Simulation summary

- ScCu2InO4 (P-3m1), uniaxial [1-100] strain of +1%: DFT (PBE) effective mass of electrons 0.48 m_e
- ZrSSe, ultrathin sheet: WC+SOC effective mass of electrons 0.40 m_e
- GaAl2N3 (P3m1), uniaxial [0001] strain of +2%: PBE+D3 effective mass of electrons 0.24 m_e
- Y3NbO7 (Cmmm), pressurized to 10 GPa: DFT (r2SCAN) (remark: doubtful) effective mass of electrons 0.92 m_e